{"compound": "α-cristobalite SiO2(101) with 4.9 single silanols per nm²", "system": "band of the Si-O stretch of OH bonded to Mg and Si (one mode per cell) at the reacting site after the step O-SiMe3* + MgCp2 → O-Mg(C5H5)* + Si(C5H5)Me3 (earlier: SiMe3(NMe2) binds at O-H and loses NMe2 as HNMe2), 1.6 nm² cell", "method": "PBEsol", "remark": "not checked against measurements; the product may have lower forms", "infrared intensity per cell for polarization perpendicular to the surface [km/mol]": 49}